First-principles data

Compound & Space group & System & Functional & Remark & Result \\
\hline
gas-phase dissociative electron attachment e⁻ + Y(NMe2)2(OH) → Y(NMe2)2 + OH⁻ & - & - & B2GP-PLYP-D3(BJ)//ωB97X-D3(BJ) & not checked against measurements & thermochemical threshold Eth(0 K) 3.62 eV \\
the gas-phase dissociative ionization e⁻ + Co(CO)(NO)(N2) → Co(NO)(N2)⁺ + CO + 2 e⁻ & - & - & CCSD(T)//ωB97X-D3(BJ) & not checked against measurements; some of this molecule's thresholds have a large triples correction & thermochemical threshold Eth(0 K) 8.68 eV \\
aqueous oxidation of the Si-As bond of SiH2(OH)-AsH2 (a cluster model of arsenic-doped silicon) by ClO⁻ & - & +3 explicit H2O, 1 M etchant, 1-step oxidation & ωB97M-V/SMD//B3LYP-D4 & this method missed its lab check & free energy of the pre-reaction complex with respect to the isolated reactants at 25 °C 18.1 kJ/mol; Gibbs energy of the transition state relative to the separated reactants (Si-O forms, As-O forms, Si-As breaks and O-Cl breaks, 25 °C) 35.5 kJ/mol; product-complex free energy at 25 °C, referenced to the free reactants -352.4 kJ/mol \\
amorphous indium gallium zinc oxide with an atomic ratio of In:Ga:Zn = 1:4:1 & - & O atom (bonded to 1 In and 2 Ga at 1.84 to 2.12 Å), defect-free, melt-quenched sample 6 & r2SCAN with semicore states & such values missed their lab check; a learned potential made the glass; the sign means little, as η is near 1 & ¹⁷O quadrupole coupling C_Q (eQV_zz/h) 4.58 MHz \\
δ-ZnCl2 cut to expose its (100) plane & - & reaction Zn* + Cl* + HI(g) → ZnI* + HCl(g) at a top Zn atom (originally bonded to 4 Cl), 1.82 nm² surface cell & rev-vdW-DF2//r2SCAN+rVV10 & not checked against measurements & ΔE_rxn for the ligand-uptake step -0.25 eV \\
6-layer stack of BN in Ab Bc Ab Ca Bc Ca stacking & - & stacking listed bottom to top, anions in uppercase & HSE06 on r2SCAN+rVV10 geometries & not checked against measurements & layer-resolved VBM weight (layer 6, numbered bottom to top) 16 %; conduction band minimum at M relative to the top vacuum level -1.138 eV; layer 1 contribution to the CBM (layers counted from the bottom) 6 %; layer 2 contribution to the CBM (layers counted from the bottom) 41 %; layer 3 contribution to the CBM (layers counted from the bottom) 31 %; layer 4 contribution to the CBM (layers counted from the bottom) 16 % \\
bare Cu(110) & - & Si atom (in SiH3; bonded to 3 H, and to 5 Cu of the surface) of the adsorbed product of the step SiH4 → SiH3* + H*, coverage 0.93 per nm² & RPBE ΔSCF on r2SCAN+rVV10 geometries & not checked against measurements; the product may have lower forms & shift in Si 2p3/2 core ionisation energy (binding energy plus adsorbate-free surface work function) relative to silicon attached to 4 H in SiH4 gas -2.76 eV \\
adsorbate-free TiN(100) & - & ordered monolayer of the alcohol C12H26O (R-OH → RO* + ½ H2, R = dodecyl) & optB88-vdW on rev-vdW-DF2 geometries & this kind of calculation missed its lab check & optimal packing density among 3.2, 3.74 and 4.48 (lowest energy per molecule) 3.74 molecules/nm² \\
bixbyite indium oxide & - & calcium at the indium position, C2 site of the In sublattice, net charge +1, 1x10^20 defects per cm^3, ignoring scattering by free electrons and holes & PBEsol (partly with r2SCAN force constants) + T-matrix and Boltzmann transport & the same calculation in r2SCAN missed its lab check on dopants that give free carriers; the defect's scattering is probably a little low & mean phonon scattering rate at 0.5 THz due solely to defect-induced IFC changes 0.099 ns⁻¹; mean phonon scattering rate at 1 THz due solely to defect-induced IFC changes 1.6 ns⁻¹; mean phonon scattering rate at 1.5 THz due solely to defect-induced IFC changes 9.7 ns⁻¹; mean phonon scattering rate at 2 THz due solely to defect-induced IFC changes 38 ns⁻¹; mean phonon scattering rate at 3 THz due solely to defect-induced IFC changes 77 ns⁻¹; mean phonon scattering rate at 4 THz due solely to defect-induced IFC changes 72 ns⁻¹ \\
clean (1-102) facet of α-phase Al2O3 & - & ordered monolayer of the amine C18H39N (R-NH2 → RNH2*, R = octadecyl), grafting density 4.11 molecules/nm², 1 per simulation cell & rev-vdW-DF2 & this kind of calculation missed its lab check & z_max(molecules) − z_max(uncoated surface), excluding H atoms 17.4 angstrom \\
AlAs4In3 & P-43m, cubic & iridium at the aluminum position, chemically ordered alloy & r2SCAN+rVV10 & this charge state isn't settled & d_min(Ir–As), q = 0 2.40 angstrom; displacement of Ir from the lattice site in charge state 0 0.01 angstrom; d_min(Ir–As), q = -1 2.42 angstrom; displacement of Ir from the lattice site in charge state -1 0.01 angstrom \\
SiH3N(CH3)2(ads) → SiH2N(CH3)2(ads) + H(ads) on TaSi2(10-12) (Si termination, Ta precoverage 17.7 nm⁻²) & - & surface cell area 1.53 nm² & r2SCAN+rVV10//rev-vdW-DF2 & the same calculation in rev-vdW-DF2 missed its lab check on clean surfaces' barriers; the layer has a lower arrangement that the search missed; the clean surface's value is doubtful & ETS(covered) − ETS(clean), both relative to the gas phase -2.14 eV \\
gaseous Fe(C4H6)(CO) & - & name: (butadiene)(carbonyl)iron & ωB97M-V//ωB97X-D3(BJ) & not checked against measurements; unsure, as CCSD(T) disagrees; spin-contaminated & adiabatic ionization potential 6.39 eV \\
fluorinated anatase TiO2(101) with 5.2 terminal and 5.2 bridge-bonded F/nm², after 2:1 F-for-O substitution at 0.9 O/nm² & - & removal of one surface atom as TiF4(g), 1.16 nm² surface cell & RPBE//r2SCAN+rVV10 & not checked against measurements; a rebuilt layer, which a real surface needn't reach; an upper bound & ΔE_removal at the most favorable site found, with any ligands drawn from the surface 0.31 eV \\
MgZn7Se8 & F-43m & Li on Zn's site, an ordered alloy, on the 4b site with 4 Se neighbours at a mean 2.47 Å, with the pure elements as reservoirs & r2SCAN with HSE06 band edges & not checked against measurements & E_form (EF at midgap) -0.42 eV; preferred defect charge q with the electron chemical potential at mid-gap -1 e \\
amorphous Ga-Zn-O with Ga:Zn = 1:1 & - & O atom (bonded to 4 Zn; 2.95 Å from the defect) at an O vacancy (charge 0; the missing O was bonded to 2 Ga and 2 Zn; nearest metals Ga at 1.2 Å, Ga at 1.6 Å, Zn at 2.4 Å, Zn at 2.4 Å and Zn at 3.4 Å) & HSE06 on r2SCAN geometries & such values missed their lab check; a learned potential made the glass & ¹⁷O quadrupole coupling C_Q (eQV_zz/h) 2.72 MHz \\
short-circuited capacitor of tetragonal P4mm PbZr0.5Ti0.5O3(001) with Ir-terminated IrAl(001) electrodes & - & 17 cation planes thick, ending in (Zr,Ti)O2, ordered alloy, CsCl-type IrAl strained to fit the film, abrupt single-domain model & RPBE on r2SCAN+rVV10 geometries & the same calculation in r2SCAN+rVV10 missed its lab check; the electrode is strained by up to 5.7%; sensitive to the k-mesh; carriers spilled into the film in r2SCAN+rVV10, so barriers and fields reflect a pinned band edge, not the interface; includes any change in the interface's bonding & ΔΦB for electrons (P away from electrode − P toward electrode) 1.22 eV \\
the reaction Cu(hfac)(cod)* → Cu(CF3C(O)CC(CF3)O)(cod)* + H* on Al-terminated θ-CuAl2(001) precovered with 3.8 CH3 per nm² & - & 1.83 nm² cell, cod: 1,5-cyclooctadiene, hfac: hexafluoroacetylacetonate & RPBE//rev-vdW-DF2 & the surface itself rearranges; a bond is so stretched that an adsorbate may be little more than its pieces; an adsorbed state may be short-lived; it may split as it lands; the search may have missed a lower arrangement of the layer & energy barrier for the surface reaction from the adsorbed initial state 2.31 eV \\
bare Co(0001) & - & C atom (bonded to H and 2 C, and to 3 Co of the surface) of intact adsorbed CoCp2, coverage 1.19 per nm² & r2SCAN ΔSCF on r2SCAN+rVV10 geometries & not checked against measurements; partly dissociated, with a bond stretched by over 18%; at best metastable, as a reacted form is lower & shift in C 1s core ionisation energy (binding energy plus adsorbate-free surface work function) relative to carbon attached to 4 H in CH4 gas -1.26 eV; C 1s binding-energy shift excluding final-state relaxation, with the pre-adsorption surface work function added (reference: C bonded to 4 H in gas-phase CH4) 2.87 eV; final-state (FS) term of the C 1s CLS (ref. C bound to 4 H in CH4 gas, adsorbate-free surface WF added) -4.13 eV \\
calcium-doped Hf0.75Zr0.25O2, antipolar orthorhombic phase (Pbca), 6.25% of cation sites doped, 3.12% of oxygen sites vacant as compensation & - & zero stress, one Hf23Zr7Ca2O62 special quasirandom structure (SQS) & HSE06 on r2SCAN+rVV10 geometries & not checked against measurements & highest occupied state relative to that of the ferroelectric Pca2_1 phase (anion alignment) -0.12 eV; CBO with respect to the polar Pca21 phase, aligned at the anions 0.17 eV \\
monoclinic hafnium oxide & - & tantalum at the hafnium position next to indium at the hafnium position, charge -1, spin 1/2, about C1 symmetry, nucleus: Hf with 7 O at 2.05 to 2.25 Å, 3.43 Å from the atom with the most spin & HSE & hardly checked against measurements for such a metal; the isotropic part lacks core polarization & ¹⁷⁷Hf A-tensor eigenvalue of smallest magnitude 6.99 MHz; ¹⁷⁷Hf HFC principal value Aii (second largest in magnitude) 7.19 MHz; largest-magnitude principal value of the ¹⁷⁷Hf hyperfine tensor 7.85 MHz \\
monoclinic ZrO2 & P21/c & Al on Zr's site next to N on O's site, in its lowest form at each charge & HSE & the supercell may bias an open shell's anisotropy; not checked against measurements & strain derivative of the defect formation energy, dE_f/dε, for biaxial tension in the (001) plane, q = +3, EF at the VBM -27 meV/%; dE_f/dε (uniaxial stress ∥ [100], tensile ε > 0, q = +3, EF = E_VBM) 12 meV/% \\
amorphous In-Ga-O with In:Ga = 1:5 & - & O atom (neighbours Ga at 1.82 Å (which has 4 O), Ga at 1.86 Å (5 O), Ga at 2.10 Å (5 O); 2.21 Å from the defect) at an O vacancy (charge +2; the missing O was bonded to 3 Ga; nearest metals Ga at 2.0 Å, Ga at 2.0 Å, Ga at 2.3 Å, Ga at 2.8 Å and Ga at 3.0 Å) & LAK on r2SCAN geometries & such values missed their lab check; a learned potential made the glass & ¹⁷O quadrupole coupling C_Q (eQV_zz/h) 5.14 MHz; asymmetry parameter of the nuclear quadrupole interaction 0.56 \\
amorphous In-Zn-O with In:Zn = 1:1 & - & metal with a share of the trapped electrons at an O vacancy (charge 0) & LAK ΔSCF on r2SCAN geometries & not checked against measurements; a learned potential made the glass; some sites may ionize in a larger cell; some sites aren't minima in HSE06; some sites include a lasting rearrangement of the glass & In 3d binding energy minus its mean value in the defect-free film (averaged over 26 In sites) -0.22 eV; lowest In 3d binding energy shift among 26 In sites with respect to the In average in the defect-free film -0.70 eV; In 3d chemical shift with respect to the average In 3d binding energy in the defect-free film, highest of 26 sites where that atom is indium 0.20 eV; 1-sigma scatter of the In 3d core-electron binding energy shift (ΔCEBE) across 26 sites where the atom concerned is indium 0.24 eV; mean In 3d core-level binding-energy shift over the 10 sites bonded to 3 O (relative to the In mean in the defect-free film) -0.19 eV; mean In 3d core-level binding-energy shift over the 10 sites bonded to 4 O (relative to the In mean in the defect-free film) -0.20 eV \\
purple plague & Fm-3m, cubic & iridium at the gold position & r²SCAN & - & Bader charge on Ir -5.01 e; magnetic moment on the Ir atom 0 Bohr magnetons; defect relaxation volume -2.6 Å3; minimum Ir-Al distance 2.52 angstrom \\
adsorbate-free AlN(10-10) & - & ordered monolayer of the thiol C11H24OS (R-SH → RS* + H*, R = 11-hydroxyundecyl, H* on a surface anion), grafting density 2.59 molecules/nm², 2 per simulation cell & r2SCAN+rVV10 on rev-vdW-DF2 geometries & not checked against measurements & ΔE_rxn per molecule (vs uncoated surface + gas, negative if favourable) -4.09 eV \\
the reaction IrH(PF3)4* → Ir(PF3)4* + H* on Ir(111) precovered with 5.0 O per nm² & - & 1.61 nm² cell & harmonic transition-state theory on rev-vdW-DF2 & this method missed its lab check on clean surfaces' barriers; the saddle is mainly another motion than the bond's breaking & base-10 logarithm of the forward reaction rate constant in s⁻¹ at 200 °C 6.6; base-10 logarithm of the forward reaction rate constant in s⁻¹ at 300 °C 7.5; base-10 logarithm of the forward reaction rate constant in s⁻¹ at 400 °C 8.1 \\
AlCl3(ads) → AlCl2(ads) + Cl(ads) on Al3Ti(110) (Al termination, F precoverage 15.0 nm⁻²) & - & surface cell area 1.4 nm² & harmonic transition-state theory on r2SCAN+rVV10//rev-vdW-DF2 & the same calculation in rev-vdW-DF2 missed its lab check on clean surfaces' barriers; the saddle has no imaginary mode on a rigid slab; the surface itself rearranges; counts from the reactant's rearranged layer; may include a further rebuilding of the surface; any barrier to entering the layer is left out; may be too fast, as any rise to the separated fragments isn't counted & log₁₀ of the reaction probability per gas-surface collision at 300 °C, without blocking by the layer -0.9 \\
amorphous In-Ga-O with In:Ga = 3:1 & - & O atom (bonded to 3 In; 3.79 Å from the defect) at an O vacancy (charge 0; the missing O was bonded to 4 In; nearest metals In at 1.8 Å, In at 2.0 Å, In at 2.4 Å, In at 2.6 Å and In at 3.3 Å) & r²SCAN & not checked against measurements; a learned potential made the glass; it may ionize in a larger cell; with the core hole its sign may differ & O 1s BE shift (initial state only) vs. mean O BE of the defect-free film -0.23 eV; initial-state ΔBE(O 1s) vs. the same atom without the defect -0.06 eV \\
As_Ga defect close to the pseudomorphic In0.5Ga0.5As-on-InP(001) interface & - & 2.3 Å deep in In0.5Ga0.5As, measured from interface 1, 4-fold coordinated by As & HSE & one site in one model; this method missed its lab check & E(+2/+1) − EV, with EV of In0.5Ga0.5As 0.17 eV; E_CBM(In0.5Ga0.5As) − ε(+2/+1) 0.35 eV; E(+2/+1) − EV, with EV of InP 0.63 eV; E_CBM(InP) − ε(+2/+1) 0.69 eV; E(+1/0) − EV, with EV of In0.5Ga0.5As 0.46 eV; E_CBM(In0.5Ga0.5As) − ε(+1/0) 0.05 eV \\
Zr2Al2O7 in the amorphous state & - & one Kr atom, at one cell's bottleneck, in a ring of 2 Al, 3 Zr and 5 O atoms, centred 1.44 Å from the nearest atom of the undisturbed glass, closest contact Kr to O 2.47 Å, at the transition state & r2SCAN+rVV10 & a learned potential made the glass; bonds of the glass change; a lower path may be missing & highest harmonic frequency from the guest-only partial Hessian 260 cm⁻¹; harmonic wavenumber ν̃ of the 2nd highest guest mode in a rigid glass matrix 190 cm⁻¹ \\
gas-phase reaction between Al(C2H5)3 and atomic F yielding Al(CH3CH)(C2H5)2 and HF by abstraction & - & - & PW6B95-D3(BJ)//ωB97X-D3(BJ) & - & ΔH_rxn at 298 K -177.1 kJ/mol \\